Simulation summary

HSE06 run on aluminum oxide (AlO) [#44], (010) biaxial strain, ε = -3% finished: volume = 14 Å^3/atom